DFT results

Calculations on LiScBiNbO₆ (Pm) with CHGNet 0.3.0 (machine-learned potential) yield a cell volume per atom of 14.0 Å³/atom.